Calculated properties

* monoclinic HfO₂(1̄11) fluorinated to 18.3 F atoms/nm², surface F atom (bonded to Hf, and to Ta of the adsorbate; 0.1 Å above the adsorbate-free surface's top heavy atom) beside intact adsorbed TaCl5, coverage 0.76 per nm²: HSE06 ΔSCF on r2SCAN+rVV10 geometries (remark: its lab check passed, but had no case like this; the surface is metastable, as it has a lower form; partly dissociated, with a bond stretched by over 18%; a bond of the surface opens) F 1s core-level binding energy (CLBE, from the surface's pre-adsorption vacuum level, aligned to one measured peak) 692.98 eV
* bare Cu(111), F atom (bonded to Nb; F-Nb 1.84 Å) of intact adsorbed NbF5, coverage 1.14 per nm²: PBEsol ΔSCF on r2SCAN+rVV10 geometries (remark: its lab check passed, but had no case like this; a charge-transfer final state, so the main line may lie higher) BE(F 1s) relative to the Fermi edge with single-line experimental calibration 685.41 eV
* bare Si₀.₅Ge₀.₅(100) slab with surface dimers buckled in a p(2 × 2) pattern, F atom (in BF2; bonded to B; one of 2 alike) of reacted BF3 (split into BF2 (on Ge) and F (on Si)), coverage 0.82 per nm²: HSE06 ΔSCF on r2SCAN+rVV10 geometries (remark: its lab check passed, but had no case like this; one random arrangement of the alloy; other products may be lower) F 1s core-level binding energy (CLBE, from the surface's pre-adsorption vacuum level, aligned to one measured peak) 692.08 eV
* bare Al(111), F atom (bonded to Al of the surface; one of 2 alike) of reacted hexafluorobutadiene (split into 2 × F (on Al) and C4F4 (on Al)), coverage 0.91 per nm²: RPBE ΔSCF on r2SCAN+rVV10 geometries (remark: its lab check passed, but had no case like this; other products may be lower) BE(F 1s) relative to the Fermi edge with single-line experimental calibration 683.62 eV
* clean m-ZrO₂(1̄11), F atom (bonded to Si, and to Zr of the surface; F-Si 1.67 Å, F-surface Zr 2.35 Å) of intact adsorbed SiF4, coverage 0.75 per nm²: HSE06 ΔSCF on r2SCAN+rVV10 geometries (remark: its lab check passed, but had no case like this; at best metastable, as a reacted form is lower) F 1s core-level binding energy (CLBE, from the surface's pre-adsorption vacuum level, aligned to one measured peak) 691.80 eV
* clean GaAs(110), F atom (in F3S, which has no bond to the surface; bonded to S; F-S 1.57 Å; one of 2 alike) of reacted SF6 (split into F3S (with no bond to the surface) and 3 × F (on Ga)), coverage 0.74 per nm²: r2SCAN ΔSCF on r2SCAN+rVV10 geometries (remark: its lab check passed, but had no case like this; other products may be lower; less sure, as electrons probably drifted into a level that the hole pulls down) F 1s core-level binding energy (CLBE, from the surface's pre-adsorption vacuum level, aligned to one measured peak) 693.05 eV